compound & symmetry & theory & unit-cell edge length a [Å] & b [Å] & lattice parameter c [Å] & mass density [g/cc] & mean nearest-neighbor separation [Å] & shortest Co–neighbor distance in the first coordination shell [Å] \\
\hline
Ru$_{3}$Co$_{5}$ & Pmm2 & DFT-LDA & 3.519 & 5.036 & 4.982 & 11.24 & 2.419 & 2.396 \\